NaPa3O8 in I4/mmm / r2SCAN+rVV10 / net magnetization: 0.0 μB per atom
WMoC2 in P-6m2 / DFT (r2SCAN) / attenuation length at a wavelength of 30.4 nm from time-dependent DFT: 13.3 nm / attenuation length at a wavelength of 58.4 nm from time-dependent DFT: 5.0 nm / TDDFT reflectance at 30.4 nm: 0.86 % / TDDFT reflectance at 58.4 nm: 35.0 %
LiBiS2 in I41/amd / HSE06 with spin-orbit coupling / ΔE_g (smallest vertical gap minus band gap, HSE06 with SOC): 0.00 eV / SOC-induced band gap narrowing (HSE06): 0.98 eV
Cs2(NO3)F in Cm / DFT (r2SCAN) / net magnetization: 0.0 μB per atom
Ba3WO6 in P21/c / hybrid DFT (HSE06) / high-frequency relative permittivity: 3.96 / lowest zone-center optical phonon frequency: 57 1/cm / wavenumber of the highest vibrational mode at the Brillouin zone center with TO–LO splitting: 803 1/cm
RbBaBr3 in R3c / r2SCAN+rVV10 / static dielectric constant: 5
Cs2GeI3Cl in Cmc21 / at 0 K, r2SCAN+rVV10 / maximum clamped Pockels coefficient r^S: 35.10 pm/V / constant-strain EO figure of merit n³r in the most favorable direction: 291.7 pm/V / max. n³r^S/ε (ε parallel to the field): 30.45 pm/V
Sr3V2O8 in R-3m / DD-r2SCANH with spin-orbit coupling / DD-r2SCANH minimum direct gap minus fundamental gap: 0.20 eV